Computed values

Within HISS+SOC, HfP2O6F2 in P-3m1 is found to have a calculated lowest direct bandgap of 7.822 eV.